Computed values

We ran GGA-PBEsol on Ga substituting for In (site 2 of 3) in In5Se6 (C2/m) (1 in 15) and found that its density of states within about 0.4 eV of the Fermi level is 0.249 states/eV per atom. We ran BLYP on the (010) surface plane of orthorhombic MnTiSb (Pnma, No. 62) (film 7.6 angstroms in thickness) (remark: doubtful) and found that its density of states within about 0.2 eV of the Fermi level is 0.600 states/eV per atom, its spin polarisation near the Fermi level is -74.58 % and its largest spin moment on one atom is 3.459 μB.